DFT results

DFT (LDA) run on In4NSb3 in R3m finished: volume = 28.8 Å³/atom
DFT-HSE06 run on MgZnTe2 in I-42d, -0.5% biaxial strain in the (110) plane finished: volume = 31.2 Å³/atom
r2SCAN+D3(BJ) run on Sc4Se3SCl4 in Fmm2, -1% biaxial strain in the (001) plane finished: volume = 23.8 Å³/atom
WC run on TaAu in Cmme finished: volume = 17.3 Å³/atom
optB86b-vdW run on Rh3Ir in Pm-3m finished: volume = 13.9 Å³/atom
DFT-HSE06 run on K2CaCdSb2 in P-4m2 finished: volume = 35.0 Å³/atom
OFR2 run on TaRuCoZn in F-43m finished: volume = 13.5 Å³/atom
DFT-r2SCAN run on Sc2S in P-3m1 finished: volume = 20.8 Å³/atom
DFT-r2SCAN run on Mg3MnSe2Te2 in R3m (remark: not the ground state) finished: volume = 29.5 Å³/atom
r2SCAN+D3(BJ)-ATM run on Hg4SeTe3 in I-42m finished: volume = 33.5 Å³/atom
DFT-HSE06 run on Heusler MnCo2Ge, at 7.5 GPa finished: volume = 11.2 Å³/atom
DFT-r2SCAN run on ZrMoGe4 in Cmmm finished: volume = 16.5 Å³/atom